{"compound": "TiSi2 (titanium disilicide)", "space_group": "Fddd", "system": "freestanding NW (wire axis ∥ [100], D = 0.75 nm), bulk lattice parameters ordered a < b < c, periodic unit Ti5Si10 with 15 atoms, at 300 K, I ∥ wire axis", "method": "r2SCAN", "remark": "not checked against measurements; partly reconstructed from the ideal cut", "ballistic electrical conductance for a chemical potential shift of -0.2 eV [G₀]": 2.55, "ballistic electrical conductance for a chemical potential shift of -0.1 eV [G₀]": 2.39, "ballistic electrical conductance for a chemical potential shift of +0.1 eV [G₀]": 1.43, "ballistic electrical conductance for a chemical potential shift of +0.2 eV [G₀]": 1.29}
{"compound": "dissociative electron capture by gaseous TaO(NH2)3 to give Ta(NH2)3⁻ and atomic oxygen", "method": "CCSD(T)//ωB97X-D3(BJ)", "remark": "not checked against measurements; spin-contaminated", "thermodynamic threshold (T = 0 K) [eV]": 8.33}
{"compound": "elementary step Si2H6_ad → 2 SiH3_ad on Mo(110) with a F precoverage of 10.7 × 10¹⁴ atoms/cm²", "system": "slab area 1.12 × 10⁻¹⁴ cm² per cell", "method": "RPBE//rev-vdW-DF2", "remark": "the layer has a lower arrangement that the search missed; any barrier to entering the layer is left out; only an estimate, as no saddle converged; further bonds break past the saddle", "apparent activation energy relative to the gas-phase reactant [eV]": 1.09}
{"compound": "a-Si3N4 slab terminated by NH2 (4.3 nm⁻²) and NH (4.3 nm⁻²)", "system": "reaction N-H* + Ru(EtCp)2 → N-Ru(EtCp)* + EtCpH (Ru(EtCp)2 = bis(ethylcyclopentadienyl)ruthenium) at a full inhibitor layer of 2,2,6,6-tetramethyl-3,5-heptanedione (enol) (bound by Hthd + NH2* → C11H19O2* + NH3; 1.7 per nm²), 1.16 nm² supercell, gas pressure 10 Pa", "method": "transition-state theory on optB88-vdW//r2SCAN+rVV10", "remark": "not checked against measurements; from a constrained structure, not a true saddle; its edge-sharing tetrahedra may be unusually reactive; one patch of a glass that a learned potential made; the final products' energy is unknown; the slab has a lower form; with estimated vibrations", "log10 of net reaction events per site per second at 150 °C, disregarding competing reactions": -87.6, "log10 of net reaction events per site per second at 250 °C, disregarding competing reactions": -71.1, "log10 of net reaction events per site per second at 350 °C, disregarding competing reactions": -59.9}
{"compound": "Hf adatom layer on Hf/N-terminated HfN(100)", "system": "slab area 1.03 × 10⁻¹⁴ cm² per cell", "method": "rev-vdW-DF2", "remark": "lies above a mixture of thinner and denser layers in rev-vdW-DF2; the program warned about an electronic state", "work function Φ at 10.7 nm⁻² [eV]": 4.14, "mean Bader charge per adsorbate at 10.7 per nm² [e]": 0.19}
{"compound": "single gas-phase pair of neutral Sc and Br atoms", "system": "most stable electronic state found, E = 0 for the dissociated atoms", "method": "scalar-relativistic PBE0", "remark": "not checked against measurements", "interatomic potential energy U(r) at r = 2 Å [eV]": -2.441, "interatomic potential energy U(r) at r = 2.2 Å [eV]": -3.718}
{"compound": "InGaZnO4 in a low-density amorphous state at 5.24 g/cm³", "system": "In atom (bonded to 5 O at 2.00 to 2.33 Å), no defects, quench #5", "method": "r2SCAN with semicore states", "remark": "such values missed their lab check, which had only other elements; a learned potential made the glass", "C_Q(¹¹⁵In) [MHz]": -354}
{"compound": "the reaction BN* → B* + N* on Ru(0001)", "method": "optB88-vdW//rev-vdW-DF2", "remark": "the same calculation in rev-vdW-DF2 missed its lab check", "reaction barrier measured from the adsorbed reactant [eV]": 1.08}
{"compound": "Si_Al substitutional defect at the coincidence interface between NiAl(110) and O-terminated SiO2(0001) (α-quartz)", "system": "ground-state solute site, one solute per 1.74 nm² of interface, lattice-matched at 15:8 surface cells with a 30° twist, SiO2 strained by 2.9% and 0.8%", "method": "r2SCAN", "remark": "an idealized interface, with no sites tried inside the SiO2; the partner has distorted", "minimum Si-Ni distance from the solute [Å]": 2.30, "minimum Si-Al distance from the solute [Å]": 2.72, "Bader charge of the Si solute [e]": -0.05, "Voronoi volume VV of solute Si [Å^3]": 13.0}
{"compound": "•Si≡O3 defect near the interface of SiO2 on Si-strained Si0.5Ge0.5(001)", "system": "3.6 Å into the amorphous SiO2 from interface 2, total charge 0, reaction: Si• + H2 → Si-H + H", "method": "RPBE + transition-state theory with a kT/h prefactor", "remark": "one path at one site in one model; the same calculation in HSE06 missed its lab check", "log₁₀ of the forward reaction rate (s⁻¹) including zero-point energy at 125 °C": 7.5, "log₁₀ of the forward reaction rate (s⁻¹) including zero-point energy at 400 °C": 9.9}
{"compound": "CH3CCH(ads) → CH3CC(ads) + H(ads) on Si-terminated PtSi(011) (axes b < a < c)", "method": "rev-vdW-DF2", "remark": "this method missed its lab check", "reaction barrier measured from the adsorbed reactant [eV]": 2.00, "apparent activation energy relative to the gas-phase reactant [eV]": -0.23}
{"compound": "wurtzite ZnO with Sr on 33.3% of the cation sites", "system": "stress-free, one quasi-random Zn32Sr16O48 cell", "method": "r2SCAN+rVV10", "remark": "not checked against measurements; linear only in small fields; linear only in small strains", "kt^2 [%]": 6.9}